First-principles data

A neutral tin antisite on the selenium site (next to 6 Pb) in Cd2Pb2Se5Sn in C2/m (relative to the pure elements, supercell of 30 atoms) was studied in r²SCAN+rVV10, where its E_form equals 2.98 eV.
BBiCaS4 in C2/m was studied in PET-OMat-S+D3(BJ) (machine-learned potential), where its mean atomic volume equals 22.0 A^3/atom.
A neutral F interstitial in Cd3HgZn3S7 in R3m (42-atom cell) was studied in PBEsol, where its calculated largest gap near EF equals 0.862 eV and its calculated highest occupied to lowest unoccupied eigenvalue gap equals 0.000 eV.
Within PET-OMat-S (machine-learned potential), BaNi2P3 in P21/c is found to have an E_f of -0.66 eV/atom.